Formula & Space group & System & Functional & Result \\
\hline
In4GeS3 & No. 139 & (100) facet, slab thickness = 13.9 Å & DFT-HSE06 & workfunction 4.1 eV \\
Co3Mo & No. 59 & - & MS0 & electronic density of states near the Fermi level (within about 0.2 eV) 0.642 states/eV per atom; spin polarisation of the electronic states near the Fermi level -9.87 %; max. atomic spin moment ms 1.401 μ_B \\